1. orthorhombic Li2MnBr4 (space group Cmmm), Se_{Br} (5-fold site), 1 in every 16 substituted: PBEsol+U net spin moment of the cell 19 μB, largest spin moment on one atom 4.600 μB